Computed values

C5H5CuIN3O2 (space group P21/c, no. 14) by r²SCAN+rVV10 shifted to the HSE06 gap → refractive index at 589 nm for light polarized at 41° to a 1.81, 589 nm refractive index for polarization 38° off the c-axis 2.25, n (E ∥ b, λ = 589 nm) 2.42